Simulation summary

compound	symmetry	system	functional	remark	defect formation energy [eV]
chalcopyrite CdGeAs₂	-	neutral Cd vacancy defect, 32-atom supercell, referenced to the pure elements	r2SCAN meta-GGA	-	2.38
LuGa3	Pm-3m	neutral Ga vacancy, 32-atom cell, Lu-rich	MACE-MPA-0 (machine-learned potential)	-	0.37
PbSiO₃	#221	neutral antisite Si on the Pb sublattice, 40-atom supercell, referenced to the pure elements	SevenNet-0 (machine-learned potential)	-	2.21
GeSi2C3	P3m1	neutral C vacancy (next to 3 Ge and 1 Si), 24-atom cell, from the pure elements	PET-OMat-S (machine-learned potential)	-	2.05
In₂GaAlO₆	#8	neutral O vacancy defect (site 1 of 6), 30-atom supercell, referenced to the pure elements	DFT (PBEsol)	-	3.72
SnBiSbTe₄	#160	neutral native Te interstitial, 28-atom supercell, referenced to the pure elements	rev-vdW-DF2	-	2.02
MgCd₂ZnO₄	#156	neutral O vacancy defect (next to 1 Cd and 3 Mg), 32-atom supercell, referenced to the pure elements	SevenNet-l3i5 (machine-learned potential)	-	4.74
WSSe	#160	neutral antisite S on the Se sublattice, 36-atom supercell, referenced to the pure elements	PBE+D3(BJ)	-	-0.62
Cu₂InAlO₄	#12	neutral H in an interstitial position, -0.5% biaxial strain in the (001) plane of the ordered structure, 32-atom supercell, referenced to the pure elements	DFT (PBEsol)	-	0.68
Ag₆ZnIn	#123	neutral antisite Zn on the In sublattice, 32-atom supercell, referenced to the pure elements	DFT (PBE)	-	0.06
MgLa₂Ni₂	#127	neutral La vacancy defect, 30-atom supercell, referenced to the pure elements	DFT (PBEsol)	doubtful	3.22
W₂GeSiO₈	#47	neutral W vacancy defect (site 2 of 2), 36-atom supercell, referenced to the pure elements	DFT (PBE)	-	-0.44
CuPt-ordered Ga2PAs	R3m	neutral Ga-on-As antisite, 28-atom cell, from the pure elements	MACE-MPA-0 (machine-learned potential)	-	1.37
SnSi₂Ge₃	#156	neutral antisite Si on the Ge sublattice (site 4 of 6), 48-atom supercell, referenced to the pure elements	DFT (PBEsol)	-	0.06
PdPtTe₂	#160	neutral native Pd interstitial, 28-atom supercell, referenced to the pure elements	DFT-LDA	doubtful: it includes the strain energy of another functional's geometry	-0.31
Mg₄HfTiO₈	#12	neutral H in an interstitial position, 28-atom supercell, referenced to the pure elements	r2SCAN meta-GGA	doubtful	1.17
BaSrSb₄O₁₂	#10	neutral O vacancy defect (site 3 of 4), 36-atom supercell, referenced to the pure elements	MACE-MPA-0 (machine-learned potential)	-	4.08
Ga₃AsSb₂	#156	neutral native Ga interstitial, 24-atom supercell, referenced to the pure elements	MACE-MPA-0 (machine-learned potential)	-	1.38
laitakarite (Bi₄Se₃)	-	neutral antisite Se on the Bi sublattice (next to 3 Bi and 3 Se), selenium-rich, 28 atoms/cell	PBE+D3	-	-0.97
Hf₂TiN₃	#164	neutral N vacancy defect (next to 3 Hf and 3 Ti), 24-atom supercell, referenced to the pure elements	DFT (PBEsol)	-	3.29
Ag₆ZnSn	#25	neutral antisite Sn on the Zn sublattice, 32-atom supercell, referenced to the pure elements	DFT (PBEsol)	-	-0.20
Y3Sc4InN8	Pmmm	neutral Y vacancy (site 2 of 3), 32-atom cell, from the pure elements	DFT (PBE)	doubtful: it includes the strain energy of another functional's geometry	8.76
MgZn2O3	P3m1	neutral O vacancy (site 5 of 6), 36-atom cell, from the pure elements	DFT (PBEsol)	-	3.89
ordered Ge₀.₇Si₀.₃	#8	neutral antisite Ge on the Si sublattice (site 2 of 3), silicon-rich, 30 atoms/cell	DFT-LDA	doubtful: it includes the strain energy of another functional's geometry	-0.10
MnSe	#164	neutral Se vacancy defect, selenium-rich, 36 atoms/cell	PET-OMat-S (machine-learned potential)	-	2.71
Ga2TeSe	P3m1	neutral Ga vacancy (site 4 of 8), 48-atom cell, from the pure elements	rev-vdW-DF2	doubtful: it includes the strain energy of another functional's geometry	1.38
ordered Ge₀.₅Si₀.₅O₂	#65	neutral Ge vacancy defect, 24-atom supercell, referenced to the pure elements	vdW-DF-cx	doubtful: it includes the strain energy of another functional's geometry	10.11
Zr₂AlN MAX phase	-	neutral Al vacancy defect, 32-atom supercell, referenced to the pure elements	PET-OMat-S (machine-learned potential)	-	2.57
K4I3Cl	Pm-3m	neutral K interstitial, 32-atom cell, from the pure elements	RPBE	doubtful: it includes the strain energy of another functional's geometry	1.85
ordered Sn₀.₅Ge₀.₅Se₂	#164	neutral antisite Sn on the Se sublattice (next to 3 Sn), 24-atom supercell, referenced to the pure elements	PBE+D3(BJ)	-	0.14
ordered Sn₀.₂₅Ge₀.₃₇₅Si₀.₃₇₅	#6	neutral native Si interstitial, 32-atom supercell, referenced to the pure elements	r2SCAN meta-GGA	-	2.74
ordered Mg₀.₅Zn₀.₅O	#156	neutral Mg vacancy defect, -4.5% biaxial (0001) strain, 36-atom supercell, elemental reference states	PBE+D3	doubtful: it includes the strain energy of another functional's geometry	8.51